First-principles data

## atomic Ti adsorbed on Al-terminated γ-TiAl(110) precovered with 17.5 Al per nm², A = 1.37 nm²
rev-vdW-DF2 results
net Bader charge of the adsorbate: 0.57 e
change in work function due to adsorption: -0.28 eV
highest adsorbate normal-mode frequency (harmonic approximation): 210 1/cm

## TaN [P-6m2], P trapped at a vacancy of Ta, P next to 2 N, including the vacancy's formation, P taken from P2 gas, removed Ta referred to the pure element
RPBE on rescaled r2SCAN geometries results
remark: not checked against measurements
energy of solution ΔE_sol (ZPE not included): 4.05 eV
solution energy with zero-point vibrational energy (ZPVE) evaluated at the r2SCAN level: 4.07 eV